Simulation summary

formula & symmetry & method & result \\
\hline
trigonal PuMnCsF6 & P312, #149 & r2SCAN+U & nearest neighbours (Mn–F) 2.13 Å; nearest neighbours (Pu–F) 2.30 Å; nearest neighbours (Cs–F) 3.04 Å \\
triclinic C14H12CuN6O2S2 & P-1, #2 & r2SCAN+rVV10 & site moments (Cu) 0.67 μB; site moments (O) 0.05 μB \\
orthorhombic VHfLa2N5 & Cmc21, #36 & DFT (r2SCAN) & distance to the next valence band 0.24 eV \\
orthorhombic PbTlBr2Cl & Cmcm, #63 & hybrid DFT (HSE06) & computed band gap 3.4 eV \\